{"formula": "monoclinic hafnium oxide", "sg": "P2₁/c, monoclinic", "case": "Hf-site Be (Be(Hf)), charge -2, C1 symmetry, local vibrational mode: the highest of 2", "xc": "r²SCAN", "remark": "its lab check passed, but had no case like this", "ν_harm [1/cm]": 999, "¹⁸O-labelled mode wavenumber in the harmonic approximation (label replacing one ¹⁶O at 1.53 Å from the Be of the defect) [1/cm]": 990}
{"formula": "α-cristobalite SiO₂(101) surface with 4.9 NH₂/nm²", "case": "band of the rock of CH3 bonded to Si (the highest in wavenumber of 3 such; 3 modes per cell) at the reacting site after the step N-H* + SiMe3(NMe2) → N-SiMe3* + HNMe2, cell area 1.6 nm²", "xc": "PBEsol", "remark": "such values missed their lab check in r2SCAN+rVV10; one of several forms of this termination; the product may have lower forms", "ω_harm (intensity-weighted mean) [1/cm]": 836}
{"formula": "diamond cubic silicon", "sg": "Fd3̄m, cubic", "case": "O on a lattice site (O(Si)), charge +1, C2v symmetry, local vibrational mode: the highest of 2, an asymmetric Si-O-Si stretch", "xc": "HSE06 at r²SCAN's lattice", "ω_harm (64-site cell, 1 k-point) [1/cm]": 781}
{"formula": "β-Si3N4(0001) with 6.0 NH2 and 6.0 NH per nm²", "case": "band of the rock of CH3 bonded to Si (the highest in wavenumber of 3 such; 2 modes per cell) at the reacting site after the step N-H* + SiMe3Cl → N-SiMe2Cl* + CH4, 1.5 nm² cell", "xc": "PBEsol", "remark": "such values missed their lab check in r2SCAN+rVV10; the product may have lower forms", "ω_harm (intensity-weighted mean) [1/cm]": 816}
{"formula": "hydroxyl-terminated α-Al₂O₃(0001) (15.3 μ-OH/nm²)", "case": "band of the bend of CH bonded to two C and Hf (the 8th highest in wavenumber of 8 such; one mode per cell) at the reacting site after the step O-H* + Hf(MeCp)2Me(OMe) → O-Hf(MeCp)2(OMe)* + CH4, cell area 1.4 nm²", "xc": "r²SCAN+rVV10", "remark": "such values missed their lab check in r2SCAN+rVV10; the product may have lower forms", "ν̃_harm [1/cm]": 784, "harmonic freq. (deuterated, H → D) [1/cm]": 618}